First-principles data

DFT (r2SCAN) run on Hf5 O13 Sc2 in #1 finished: low-frequency dielectric constant = 22.4
DFT-PBEsol run on holmium oxide hydroxide in #31 finished: low-frequency dielectric constant = 12.1
hybrid DFT (HSE06) run on Be1 O3 Si1 in #39 finished: low-frequency dielectric constant = 5.0
r2SCAN+rVV10 run on cadmium indium selenide in #121 finished: low-frequency dielectric constant = 10.3
r2SCAN+rVV10 run on scandium oxide bromide in #59 finished: low-frequency dielectric constant = 8.8
r2SCAN+rVV10 run on As2 Se2 Te1 in #36 finished: low-frequency dielectric constant = 12.9
PBE+U run on Be1 F4 Fe1 in #82 finished: low-frequency dielectric constant = 4.6
DFT-PBEsol run on Ag5 F12 H2 in #12 finished: low-frequency dielectric constant = 18.4
hybrid DFT (HSE06) run on Be3 Cl1 F1 H4 in #1 finished: low-frequency dielectric constant = 3.6
r2SCAN+rVV10 run on Ba2 Cl1 Cu1 O2 in #160 finished: low-frequency dielectric constant = 8.3
r2SCAN+rVV10 run on As1 Ca4 O1 Sb1 in #107 finished: low-frequency dielectric constant = 17.9
PBEsol+U run on Cl6 Li1 Mn1 V1 in #149 (remark: relaxed again to a c axis 8% longer than its try's) finished: low-frequency dielectric constant = 6.2
PBEsol+U run on Mn1 O4 V2 in #88 finished: low-frequency dielectric constant = 13.4
DFT (r2SCAN) run on Cl2 O3 Ti2 in #199 finished: low-frequency dielectric constant = 4.6
r2SCAN+rVV10 run on Hg2As3Cl in C2/c finished: low-frequency dielectric constant = 20.4
hybrid DFT (HSE06) run on Lu3ScO6 in R-3 finished: low-frequency dielectric constant = 12.1